At the ωB97M-V//ωB97X-D3(BJ) level, gaseous BMe3(OMe2) (name: (dimethyl ether)trimethylboron) shows a C 2p share of the orbital emptied by vertical ionization of 59 %, a B 2p share of the orbital emptied by vertical ionization of 15 %, a H 1s share of the orbital emptied by vertical ionization of 14 %, a O 2p share of the orbital emptied by vertical ionization of 7 % and a root-mean-square radius of the orbital emptied by vertical ionization of 1.8 Å.